DFT results

Cd6HgSe7 (R3m, rhombohedral), neutral V_Se (site 1 of 7), 42-atom cell, from the pure elements | PBEsol | E_form 2.63 eV
Mo3P7Ta2W2 (P3m1, trigonal), neutral W_Mo (site 2 of 3), 56-atom cell, from the pure elements | r2SCAN | E_form 0.55 eV
AsCrSe (Pca21, orthorhombic), neutral Cr_Se, 24-atom cell, from the pure elements | PET-OMat-S (machine-learned potential) | E_form 3.91 eV
Mo3ReS4Se4 (Imm2, orthorhombic), neutral Re_i, 24-atom cell, from the pure elements | r²SCAN+rVV10 (remark: doubtful: the cells may differ in a second way, such as a distortion that only some of them made, so their differences needn't come from the stated change) | E_form 3.87 eV
La2MoO6 (P21/c, monoclinic), neutral La_i, 36-atom cell, from the pure elements | HSE06 | E_form -3.97 eV
MgNZr3 (Pm-3m, cubic), neutral V_Mg, 35-atom cell, from the pure elements | PBEsol | E_form 2.83 eV
La5Pb3Sb (P63/mcm, hexagonal), neutral V_Pb, 36-atom cell, from the pure elements | r²SCAN+SOC (remark: doubtful: it includes the strain energy of another functional's geometry) | E_form 2.97 eV
NbTiV4 (F-43m, cubic), neutral vanadium-on-Ti antisite defect, 24-atom cell, from the pure elements | PBEsol | E_form 0.24 eV
Ga8In2P5Sb5 (Cm, monoclinic), neutral V_Sb (site 1 of 5), 40-atom cell, from the pure elements | MACE-MPA-0 (machine-learned potential) | E_form 1.69 eV
Ag6AlCu5 (Amm2, orthorhombic), neutral V_Cu (next to 4 Ag and 8 Cu), 36-atom cell, from the pure elements | PBEsol | E_form 0.83 eV
GaSb3SnZn (Imm2, orthorhombic), neutral Sn_Ga, 30-atom cell, from the pure elements | HSE06 (remark: doubtful: it includes the strain energy of another functional's geometry) | E_form 0.94 eV
O6RbScSe2 (P63mc, hexagonal), neutral V_O (3-fold site), 40-atom cell, from the pure elements | LDA (remark: doubtful: it includes the strain energy of another functional's geometry) | E_form 3.23 eV
infinite-layer CaCuO2, neutral F_i, 32-atom cell, from the pure elements | HSE06 (remark: doubtful: it includes the strain energy of another functional's geometry) | E_form -0.97 eV
CoMgZr (Cmcm, orthorhombic), neutral V_Co, 36-atom cell, from the pure elements | MACE-MPA-0 (machine-learned potential) | E_form 1.00 eV
Ge2SbZr5 (Fmmm, orthorhombic), neutral Zr_i, 32-atom cell, from the pure elements | PBEsol | E_form 4.15 eV
V2IrC (P63/mmc), neutral V-on-Ir antisite, 32-atom cell, from the pure elements | HSE06 (remark: doubtful: it includes the strain energy of another functional's geometry) | E_form 0.55 eV
Zr4Ru7Si6 (Im-3m), neutral Si-on-Ru antisite (12-fold site), 34-atom cell, from the pure elements | N12 (remark: doubtful: it includes the strain energy of another functional's geometry) | E_form -1.09 eV
Mo2PtTi3 (P4/mmm, tetragonal), neutral H_i, 24-atom cell, from the pure elements | rev-vdW-DF2 (remark: doubtful: it includes the strain energy of another functional's geometry) | E_form -0.26 eV
Mo2NbTa (Pmmm, orthorhombic), neutral Ta_Mo (next to 4 Mo and 4 Nb), 32-atom cell, from the pure elements | PBEsol | E_form 0.00 eV
Al3Ga3N4P2 (P3m1, trigonal), neutral V_N (site 3 of 4), 36-atom cell, from the pure elements | LDA (remark: doubtful: it includes the strain energy of another functional's geometry) | E_form 4.25 eV
Al4As7In3 (Cm, monoclinic), neutral V_As (site 4 of 7), 42-atom cell, from the pure elements | HSE06 (remark: doubtful: it includes the strain energy of another functional's geometry) | E_form 4.10 eV
Cs2F6NaW (Fm-3m, cubic), neutral V_Cs, 30-atom cell, from the pure elements | PET-MAD-S 1.6 (machine-learned potential) | E_form 1.43 eV
AuCa2Si3Zn4 (P-4m2, tetragonal), neutral Au_i, 30-atom cell, from the pure elements | r²SCAN+SOC (remark: doubtful: it includes the strain energy of another functional's geometry) | E_form 1.22 eV
Al7AsP6 (R3m, rhombohedral), neutral V_P (site 5 of 6), 56-atom cell, from the pure elements | LAK (remark: doubtful: it includes the strain energy of another functional's geometry) | E_form 4.79 eV
Al2Ga3Sr3 (P21/m, monoclinic), neutral Sr_i, 32-atom cell, from the pure elements | r2SCAN | E_form 2.73 eV
IrMg4PtSi2 (P-6m2, hexagonal), neutral V_Pt, 32-atom cell, from the pure elements | vdW-DF3-opt1 (remark: doubtful: it includes the strain energy of another functional's geometry) | E_form 4.06 eV
O2ZnZr4 (P21/m, monoclinic), neutral Zn_i, 28-atom cell, from the pure elements | HSE06 (remark: doubtful: it includes the strain energy of another functional's geometry) | E_form 3.83 eV
cubic Laves phase Fe2Yb, neutral V_Fe, 24-atom cell, Yb-rich | MACE-MPA-0 (machine-learned potential) | E_form 1.07 eV
InNb6Ta (Pm-3, cubic), neutral Nb_Ta, 32-atom cell, from the pure elements | r2SCAN | E_form 0.15 eV
Cu2Ga7Y3 (C2/m, monoclinic), neutral V_Ga (7-fold site), 36-atom cell, from the pure elements | HSE06 (remark: doubtful: it includes the strain energy of another functional's geometry) | E_form 1.68 eV
AuIn3Pd4 (P4/mmm, tetragonal), neutral V_In (site 3 of 3), 32-atom cell, from the pure elements | r²SCAN+SOC (remark: doubtful: it includes the strain energy of another functional's geometry) | E_form 1.28 eV
Cd2Mg2SeTe3 (C2, monoclinic), neutral Mg_Cd (next to 4 Te), 32-atom cell, from the pure elements | PET-OMat-S (machine-learned potential) | E_form -0.85 eV